DFT results

According to GAM, TiNb4C3 in P6_3/mmc has a computed band gap of 0.00 eV.
According to DD-RSH-CAM, nitronium nitrate (N2O5) (under an applied pressure of 2 GPa) has a computed band gap of 6.00 eV.
At the HSE06+D3 level, GaIn3Te2Se2 in R3m (+2.4% biaxial (0001) strain at constant perpendicular cell length) shows a computed band gap of 0.42 eV.
According to GW (G0W0@r²SCAN), BiSr2CsO5 in Immm has a computed band gap of 3.19 eV.
According to B1WC, LiSb3O4Br2 in Amm2 has a computed band gap of 2.55 eV.
According to MS-PBEl, CdI2-type VTe2 (spins antiparallel between neighbouring (10-10) planes) has a computed band gap of 0.00 eV.
According to GLLB-SC, V2TiSrO8 in P-3m1 (biaxial ε_∥ = +2.4%, (11-20) plane) has a computed band gap of 4.16 eV.
According to r²SCAN+SOC, WGe2 in I4/mmm (biaxial ε_∥ = +2.4%, (110) plane) has a computed band gap of 0.00 eV.
According to DFT (PBEsol), CrZrMg2N4 in P2/m has a computed band gap of 0.00 eV.
At the vdW-DF-C09 level, BiIr2AsS2 in P2_1 shows a computed band gap of 0.91 eV.
According to HISS, Ni3PtLa2 in R-3m has a computed band gap of 0.00 eV.
According to r2SCAN meta-GGA, TaMg2N3 in C2/c has a computed band gap of 1.96 eV.
At the r²SCAN+SOC level, Au3Ta in I4/mmm shows a computed band gap of 0.00 eV.
At the sX-LDA level, ScSnBr5 in Immm shows a computed band gap of 2.33 eV.
According to HSE06 hybrid DFT, Ba2SiGeTe6 in P-1 (P-1 order with 0% unlike pairs) has a computed band gap of 1.48 eV.
At the HSE06+D3(BJ) level, SnPt3Se8 in P-3m1 shows a computed band gap of 0.00 eV.